hydroxylated α-Al2O3(0001) slab carrying 15.3 bridging OH groups per square nanometre, reaction O-SiH2(NEt2)* + H2O → O-SiH2(OH)* + HNEt2 (co-reactant's ligand exchange; following O-H* + SiH2(NEt2)2 → O-SiH2(NEt2)* + HNEt2; the grafted Si is bonded to one O of the surface), periodic cell with a 1.37 nm² cross section / r2SCAN+rVV10 / TS bond length of the new H-N bond: 1.15 Å / TS bond length of the new Si-O bond: 2.12 Å / saddle-point distance R(O···H) of the bond broken in the reaction: 1.39 Å / saddle-point distance R(Si···N) of the bond broken in the reaction: 1.90 Å / TS imaginary frequency (lower bound): 494 cm-1
hydroxylated anatase TiO2(001) with 4.7×10¹⁴ cm⁻² terminal OH groups, reaction O-H* + SiH(NMe2)3 → O-SiH(NMe2)2* + HNMe2 (first ligand exchange), 1.28 nm² slab cell / r2SCAN+rVV10 (remark: the saddle covers only a later part of the step) / transition-state interatomic distance of the H–N bond made in the reaction: 1.02 Å / transition-state interatomic distance of the Si–O bond made in the reaction: 1.97 Å / transition-state interatomic distance of the O–H bond broken in the reaction: 2.10 Å / transition-state interatomic distance of the Si–N bond broken in the reaction: 2.01 Å / lower bound on the TS imaginary frequency: 42 cm-1
NH2/NH-terminated β-Si3N4(0001) (6.0 and 6.0 nm⁻², respectively), reaction N-AlEt2* + NH3 + NH3 → N-AlEt(NH2)* + C2H6 + NH3 (co-reactant's ligand exchange; following N-H* + AlEt3 → N-AlEt2* + C2H6; the grafted Al is bonded to one N and two NH2 of the surface), periodic cell with a 1.50 nm² cross section / r2SCAN+rVV10 / TS bond length of the new H-N bond: 1.04 Å / TS bond length of the new H-C bond: 1.45 Å / TS bond length of the new Al-N bond: 1.87 Å / transition-state N-H bond length, shorter of the two bonds broken: 1.29 Å / interatomic N-H distance at the TS for the longer of two bonds that break: 1.91 Å / saddle-point distance R(Al···C) of the bond broken in the reaction: 2.17 Å